ordered Sn0.1875Ge0.75Si0.0625 (space group No. 156), neutral F interstitial defect, 48-atom cell | HSE06 hybrid DFT (remark: doubtful: the moment doesn't fit the electron count, so bands are partly filled on this k-mesh) | net spin moment of the cell 0.500 μB | largest spin moment on one atom 0.014 μB
Ag2MnGeS4 (space group No. 82), As-for-S substitution, 1 in 16 | r²SCAN+rVV10 | net spin moment of the cell 1 μB | largest spin moment on one atom 4.274 μB